Computed values

Compound; System; Method; Remark; Infrared band strength per cell for out-of-plane polarisation [km/mol]
amorphous SiO2 with 4.1 OH per nm²; band of the antisymmetric C-H stretch of CH3 bonded to C (2 modes per cell) at the reacting site after the step O-H* + O-Si(nPr)Cl2* → (O)2Si(nPr)Cl* + HCl (earlier: Si(nPr)Cl3 binds at O-H and loses Cl as HCl), 1.5 nm² cell; GGA-PBEsol; "not checked against measurements; one small patch, and a learned potential made the glass; the product may have lower forms"; 2.2
clean Si(001)-2×1; "band of the rock of BH2 bonded to C and Si (mixed with the antisymmetric Si-C stretch of C bonded to B and three Si; one mode per cell) at the reacting site after the step BH3(g) → BH2* + H* (at the two atoms of one dimer (bare Si and bare C)), 2.4 nm² cell"; rev-vdW-DF2; "not checked against measurements; the product may have lower forms"; 0.0